At the hybrid DFT (HSE06) level, the Sn_C–Mg_C pair in cubic diamond (carbon) (charge -1, spin 1/2, about C1 symmetry, nucleus: Mg with 9 C at 1.82 to 2.07 Å and 1 Sn at 2.30 Å, part of the defect, 1.82 Å from the atom with the most spin) (remark: the isotropic part lacks core polarization) shows an isotropic ²⁵Mg hyperfine coupling a of 3.56 MHz and an axial ²⁵Mg hyperfine coupling b (A∥ = a + 2b) of -0.34 MHz.
At the r²SCAN on HSE06 geometries level, Ag_Mg in cubic magnesium oxide (No. 225) (charge +2, spin 1/2, about D4h symmetry, nucleus: Mg with 6 O at 2.04 to 2.11 Å, 4.28 Å from the atom with the most spin, mean of 2 alike) (remark: the isotropic part lacks core polarization) shows an isotropic ²⁵Mg hyperfine coupling a of -1.31 MHz and an axial ²⁵Mg hyperfine coupling b (A∥ = a + 2b) of -0.59 MHz.
At the r²SCAN on HSE06 geometries level, the Mg_B–Be_B pair in cubic boron nitride (No. 216) (charge -1, spin 1/2, about Cs symmetry, nucleus: Mg with 4 N at 1.82 to 1.85 Å, part of the defect, 1.85 Å from the atom with the most spin) (remark: the isotropic part lacks core polarization) shows an isotropic ²⁵Mg hyperfine coupling a of 2.31 MHz and an axial ²⁵Mg hyperfine coupling b (A∥ = a + 2b) of -3.78 MHz.